Calculated properties

Crystal & System & Method & Remark & Result \\
\hline
amorphous In-Ga oxide (In:Ga = 3:1) & O atom (bonded to 3 In and 1 Ga at 1.87 to 2.32 Å), defect-free, quenched sample 4 & LAK on r2SCAN geometries & such values missed their lab check; a learned potential made the glass & ¹⁷O NMR quadrupolar coupling parameter C_Q 2.09 MHz \\
amorphous InGaZnO4 (a-InGaZnO4) & O atom (bonded to 2 In, 1 Ga and 1 Zn at 1.85 to 2.43 Å), pristine structure from quench run 6 & DFT-r2SCAN & such values missed their lab check; a learned potential made the glass & ¹⁷O NMR quadrupolar coupling parameter C_Q 2.77 MHz; quadrupole asymmetry parameter η 0.29 \\
a-InGaZnO (In:Ga:Zn = 1:3:2) & O atom (neighbours Zn at 1.95 Å (which has 4 O), Zn at 2.02 Å (3 O), In at 2.08 Å (6 O), Zn at 2.09 Å (5 O); 2.64 Å from the defect) at an O vacancy holding two H (charge 0; as two H on metals; the missing O was bonded to 1 Ga and 3 Zn; nearest metals Ga at 1.8 Å, Zn at 2.0 Å, Zn at 2.2 Å, Zn at 2.2 Å and Ga at 3.0 Å) & DFT-r2SCAN & such values missed their lab check; a learned potential made the glass & ¹⁷O NMR quadrupolar coupling parameter C_Q 2.69 MHz; quadrupole asymmetry parameter η 0.70 \\
a-InZnO (In:Zn = 1:1) & O atom (bonded to 4 In; 3.89 Å from the defect) at interstitial H (charge +1; as a hydroxyl; nearest metals Zn at 2.4 Å, Zn at 2.6 Å, In at 2.6 Å, In at 2.8 Å and In at 3.0 Å) & LAK on r2SCAN geometries & such values missed their lab check; a learned potential made the glass & ¹⁷O NMR quadrupolar coupling parameter C_Q 3.01 MHz \\
a-InGaZnO (In:Ga:Zn = 2:3:1) & O atom (bonded to 2 In, 1 Ga and 1 Zn; 3.13 Å from the defect) at an O vacancy (charge 0; the missing O was bonded to 1 In and 2 Ga; nearest metals Ga at 1.4 Å, Ga at 1.7 Å, In at 2.3 Å, Ga at 3.5 Å and Zn at 3.6 Å) & HSE06 on r2SCAN geometries & such values missed their lab check; a learned potential made the glass & ¹⁷O NMR quadrupolar coupling parameter C_Q 2.89 MHz \\
a-GaZnO (Ga:Zn = 2:1) & O atom (bonded to 3 Ga; 3.91 Å from the defect) at interstitial H (charge +1; as a hydroxyl; nearest metals Ga at 2.2 Å, Ga at 2.3 Å, Ga at 2.6 Å, Ga at 2.8 Å and Ga at 3.4 Å) & HSE06 on r2SCAN geometries & such values missed their lab check; a learned potential made the glass & ¹⁷O NMR quadrupolar coupling parameter C_Q 6.32 MHz \\
a-InGaZnO (In:Ga:Zn = 3:2:1) & O atom (bonded to 4 In at 2.06 to 2.18 Å), pristine structure from quench run 1 & HSE06 on r2SCAN geometries & such values missed their lab check; a learned potential made the glass & ¹⁷O NMR quadrupolar coupling parameter C_Q -2.18 MHz \\
a-InGaZnO (In:Ga:Zn = 1:1:4) & O atom (bonded to 1 Ga and 3 Zn at 1.85 to 2.03 Å), pristine structure from quench run 4 & HSE06 on r2SCAN geometries & such values missed their lab check; a learned potential made the glass & ¹⁷O NMR quadrupolar coupling parameter C_Q -3.37 MHz \\
amorphous In-Zn oxide (In:Zn = 1:3) & O atom (bonded to 1 In and 3 Zn; 2.75 Å from the defect) at an O vacancy holding two H (charge 0; as two H on metals; the missing O was bonded to 1 In and 3 Zn; nearest metals Zn at 1.9 Å, Zn at 2.1 Å, Zn at 2.2 Å, In at 2.3 Å and Zn at 3.0 Å) & DFT-r2SCAN & such values missed their lab check; a learned potential made the glass & ¹⁷O NMR quadrupolar coupling parameter C_Q 2.87 MHz; quadrupole asymmetry parameter η 0.28 \\
a-InGaZnO (In:Ga:Zn = 1:2:1) & O atom (bonded to 1 In and 2 Ga at 1.83 to 2.13 Å), pristine structure from quench run 3 & HSE06 on r2SCAN geometries & such values missed their lab check; a learned potential made the glass & ¹⁷O NMR quadrupolar coupling parameter C_Q 3.62 MHz \\
a-InZnO (In:Zn = 1:5) & O atom (bonded to 4 Zn; 3.27 Å from the defect) at an O vacancy (charge 0; the missing O was bonded to 4 Zn; nearest metals Zn at 1.7 Å, Zn at 1.9 Å, Zn at 2.1 Å, Zn at 2.8 Å and Zn at 2.9 Å) & DFT-r2SCAN & such values missed their lab check; a learned potential made the glass; it may ionize in a larger cell & ¹⁷O NMR quadrupolar coupling parameter C_Q 1.82 MHz; quadrupole asymmetry parameter η 0.81 \\
a-InGaO (In:Ga = 1:2) & O atom (bonded to 1 In and 3 Ga at 1.96 to 2.24 Å), pristine structure from quench run 1 & DFT-r2SCAN & such values missed their lab check; a learned potential made the glass & ¹⁷O NMR quadrupolar coupling parameter C_Q 3.67 MHz; quadrupole asymmetry parameter η 0.54 \\
amorphous In-Ga-Zn oxide (In:Ga:Zn = 3:1:2) & O atom (bonded to 2 In and 1 Zn; 2.67 Å from the defect) at an O vacancy holding one H (charge -1; as H on metal; the missing O was bonded to 4 In; nearest metals In at 1.9 Å, In at 2.0 Å, In at 2.3 Å, In at 2.3 Å and Ga at 3.5 Å) & HSE06 on r2SCAN geometries & such values missed their lab check; a learned potential made the glass; metals trap two of the electrons, and in HSE06 such forms are almost never as stable as charge +1 & ¹⁷O NMR quadrupolar coupling parameter C_Q 5.80 MHz \\
a-InGaZnO (In:Ga:Zn = 1:3:6) & O atom (bonded to 2 Ga and 2 Zn; 2.66 Å from the defect) at an O vacancy (charge 0; the missing O was bonded to 2 Ga and 1 Zn; nearest metals Ga at 1.3 Å, Ga at 1.7 Å, Zn at 2.3 Å, Ga at 3.1 Å and Zn at 3.1 Å) & LAK on r2SCAN geometries & such values missed their lab check; a learned potential made the glass & ¹⁷O NMR quadrupolar coupling parameter C_Q -1.73 MHz \\
a-InGaO (In:Ga = 1:5) & O atom (bonded to 3 Ga at 1.88 to 1.95 Å) (the higher in coupling of 2 such), pristine structure from quench run 2 & LAK on r2SCAN geometries & such values missed their lab check; a learned potential made the glass & ¹⁷O NMR quadrupolar coupling parameter C_Q 4.39 MHz \\
a-InGaZnO (In:Ga:Zn = 4:1:1) & O atom (bonded to 3 In; 2.59 Å from the defect) at an O vacancy (charge +2; the missing O was bonded to 3 In and 1 Ga; nearest metals In at 2.2 Å, In at 2.4 Å, Ga at 2.6 Å, In at 2.8 Å and In at 3.8 Å) & HSE06 on r2SCAN geometries & such values missed their lab check; a learned potential made the glass; the sign means little, as η is near 1 & ¹⁷O NMR quadrupolar coupling parameter C_Q 5.29 MHz \\